Computed values

rhombohedral HfTi2V2N5 in R3m / MACE-MPA-0 (machine-learned potential) / softest optical mode frequency at q = 0 (negative if unstable): 87.35 cm⁻¹
hexagonal LaIr3Ge2 in P6/mmm / GGA-PBEsol / softest optical mode frequency at q = 0 (negative if unstable): 47.87 cm⁻¹
tetragonal ScTaN2F2 in P-4m2 / GGA-PBE / softest optical mode frequency at q = 0 (negative if unstable): -26.54 cm⁻¹
rhombohedral WCo3GeSi3 in R3 / MACE-MPA-0 (machine-learned potential) / softest optical mode frequency at q = 0 (negative if unstable): 114.0 cm⁻¹